Formula  Space group  Method  Energy of mixing from MgTe and MgS in the P63mc structure [meV/atom]
ordered MgTe0.5S0.5  Cm  revTPSS  50.21